First-principles data

DFT-r2SCAN run on Y₆MoO₁₂ (space group R3̄) finished: mean Bader atomic volume of yttrium = 12.4 Å3, mean Bader atomic volume of molybdenum = 8.6 Å3, mean Bader atomic volume of oxygen = 14.4 Å3
DFT-r2SCAN run on Pd₁₂ZnAl₃ (space group P4/mmm) finished: mean Bader atomic volume of palladium = 16.6 Å3, mean Bader atomic volume of zinc = 11.3 Å3, mean Bader atomic volume of aluminum = 7.1 Å3
DFT-r2SCAN run on Ti₃IrAl₂C (space group Fd3̄m) finished: mean Bader atomic volume of titanium = 10.3 Å3, mean Bader atomic volume of iridium = 32.5 Å3, mean Bader atomic volume of aluminum = 9.4 Å3, mean Bader atomic volume of carbon = 14.4 Å3
r2SCAN+rVV10 run on AgTe₂ (space group P6₃/mmc) finished: mean Bader atomic volume of silver = 20.2 Å3, mean Bader atomic volume of tellurium = 35.8 Å3
r2SCAN+U run on Zn₂V₄O₉ (space group P1̄) finished: mean Bader atomic volume of zinc = 8.7 Å3, mean Bader atomic volume of vanadium = 7.4 Å3, mean Bader atomic volume of oxygen = 11.5 Å3
DFT-r2SCAN run on Sc4MgRhGa2 (space group R-3m) finished: mean Bader atomic volume of scandium = 12.3 Å3, mean Bader atomic volume of magnesium = 8.5 Å3, mean Bader atomic volume of rhodium = 28.4 Å3, mean Bader atomic volume of gallium = 32.7 Å3
r2SCAN+rVV10 run on ScSb3S6 (space group P21/m) finished: mean Bader atomic volume of scandium = 10.6 Å3, mean Bader atomic volume of antimony = 22.9 Å3, mean Bader atomic volume of sulfur = 25.8 Å3
DFT-r2SCAN run on Mn (space group C2/m) finished: mean Bader atomic volume of manganese = 14.7 Å3
DFT-r2SCAN run on Pd₈AgBi₂ (space group C2/m) finished: mean Bader atomic volume of palladium = 16.6 Å3, mean Bader atomic volume of silver = 15.9 Å3, mean Bader atomic volume of bismuth = 19.4 Å3
r2SCAN+rVV10 run on P₂Te₄O₁₃ (space group P2₁/c) finished: mean Bader atomic volume of phosphorus = 2.8 Å3, mean Bader atomic volume of tellurium = 15.8 Å3, mean Bader atomic volume of oxygen = 14.6 Å3
DFT-r2SCAN run on CeGdCu₂O₂Se₂ (space group P4mm) finished: mean Bader atomic volume of cerium = 18.4 Å3, mean Bader atomic volume of gadolinium = 15.7 Å3, mean Bader atomic volume of copper = 13.4 Å3, mean Bader atomic volume of oxygen = 12.5 Å3, mean Bader atomic volume of selenium = 25.8 Å3
DFT-r2SCAN run on ordered RhGe₀.₇₅Si₀.₂₅ (space group Pm) finished: mean Bader atomic volume of rhodium = 16.5 Å3, mean Bader atomic volume of germanium = 13.4 Å3, mean Bader atomic volume of silicon = 11.3 Å3
DFT-r2SCAN run on Ti2Mo4Sn3C3 (space group C2/c) finished: mean Bader atomic volume of titanium = 9.6 Å3, mean Bader atomic volume of molybdenum = 14.3 Å3, mean Bader atomic volume of tin = 22.8 Å3, mean Bader atomic volume of carbon = 10.8 Å3
r2SCAN+U run on SrZnNi(PO₄)₂ (space group P1̄) finished: mean Bader atomic volume of strontium = 17.0 Å3, mean Bader atomic volume of zinc = 9.7 Å3, mean Bader atomic volume of nickel = 8.9 Å3, mean Bader atomic volume of phosphorus = 2.8 Å3, mean Bader atomic volume of oxygen = 14.0 Å3
DFT-r2SCAN run on Lu3Pt (space group Pnma) finished: mean Bader atomic volume of lutetium = 21.5 Å3, mean Bader atomic volume of platinum = 36.6 Å3
DFT-r2SCAN run on Ba₂SrAu₂ (space group P4/mbm) finished: mean Bader atomic volume of barium = 31.3 Å3, mean Bader atomic volume of strontium = 33.0 Å3, mean Bader atomic volume of gold = 42.2 Å3
DFT-r2SCAN run on TiPtP (space group P6̄2m) finished: mean Bader atomic volume of titanium = 9.9 Å3, mean Bader atomic volume of platinum = 18.6 Å3, mean Bader atomic volume of phosphorus = 15.2 Å3
DFT-r2SCAN run on CuMnScSe₃ (space group P2₁/m) finished: mean Bader atomic volume of copper = 12.5 Å3, mean Bader atomic volume of manganese = 13.3 Å3, mean Bader atomic volume of scandium = 10.7 Å3, mean Bader atomic volume of selenium = 28.1 Å3
DFT-r2SCAN run on Ti₂TeS₂ (space group P2₁/m) finished: mean Bader atomic volume of titanium = 10.2 Å3, mean Bader atomic volume of tellurium = 33.8 Å3, mean Bader atomic volume of sulfur = 27.1 Å3
DFT-r2SCAN run on Ti₂FeCoIr₂Ga₂ (space group P4̄m2) finished: mean Bader atomic volume of titanium = 8.8 Å3, mean Bader atomic volume of iron = 12.6 Å3, mean Bader atomic volume of cobalt = 12.4 Å3, mean Bader atomic volume of iridium = 20.7 Å3, mean Bader atomic volume of gallium = 11.5 Å3
r2SCAN+rVV10 run on RbLi2SbI6 (space group R-3) finished: mean Bader atomic volume of rubidium = 30.0 Å3, mean Bader atomic volume of lithium = 4.2 Å3, mean Bader atomic volume of antimony = 22.8 Å3, mean Bader atomic volume of iodine = 50.9 Å3
DFT-r2SCAN run on YAuGa (space group P6̄m2) finished: mean Bader atomic volume of yttrium = 15.4 Å3, mean Bader atomic volume of gold = 27.4 Å3, mean Bader atomic volume of gallium = 19.4 Å3
r2SCAN+U run on Fe10OF19 (space group Amm2) finished: mean Bader atomic volume of iron = 9.6 Å3, mean Bader atomic volume of oxygen = 14.0 Å3, mean Bader atomic volume of fluorine = 13.4 Å3
DFT-r2SCAN run on wurtzite-stannite Cu2CdGeS4 (space group Pmn21) finished: mean Bader atomic volume of copper = 14.0 Å3, mean Bader atomic volume of cadmium = 19.4 Å3, mean Bader atomic volume of germanium = 13.3 Å3, mean Bader atomic volume of sulfur = 24.4 Å3
DFT-r2SCAN run on Pd₄GaSn₂ (space group P1) finished: mean Bader atomic volume of palladium = 17.9 Å3, mean Bader atomic volume of gallium = 12.7 Å3, mean Bader atomic volume of tin = 18.1 Å3
r2SCAN+rVV10 run on TlScSn2Br8 (space group P-1) finished: mean Bader atomic volume of thallium = 31.9 Å3, mean Bader atomic volume of scandium = 10.4 Å3, mean Bader atomic volume of tin = 25.1 Å3, mean Bader atomic volume of bromine = 35.3 Å3
DFT-r2SCAN run on ScZr₄Ti (space group P1̄) finished: mean Bader atomic volume of scandium = 14.5 Å3, mean Bader atomic volume of zirconium = 25.6 Å3, mean Bader atomic volume of titanium = 18.8 Å3
DFT-r2SCAN run on Ag5PaS5 (space group C2/m) finished: mean Bader atomic volume of silver = 18.6 Å3, mean Bader atomic volume of protactinium = 18.5 Å3, mean Bader atomic volume of sulfur = 22.7 Å3
DFT-r2SCAN run on EuAsO₂Cl (space group P2₁/m) finished: mean Bader atomic volume of europium = 19.2 Å3, mean Bader atomic volume of arsenic = 17.6 Å3, mean Bader atomic volume of oxygen = 14.0 Å3, mean Bader atomic volume of chlorine = 32.5 Å3
DFT-r2SCAN run on CoGaSn (space group I4/mmm) finished: mean Bader atomic volume of cobalt = 13.7 Å3, mean Bader atomic volume of gallium = 13.5 Å3, mean Bader atomic volume of tin = 20.9 Å3
DFT-r2SCAN run on SmBi2O4Cl (space group P4/mmm) finished: mean Bader atomic volume of samarium = 14.6 Å3, mean Bader atomic volume of bismuth = 20.1 Å3, mean Bader atomic volume of oxygen = 13.4 Å3, mean Bader atomic volume of chlorine = 28.9 Å3
DFT-r2SCAN run on Ca7GeN6 (space group Pbcn) finished: mean Bader atomic volume of calcium = 13.2 Å3, mean Bader atomic volume of germanium = 9.4 Å3, mean Bader atomic volume of nitrogen = 19.4 Å3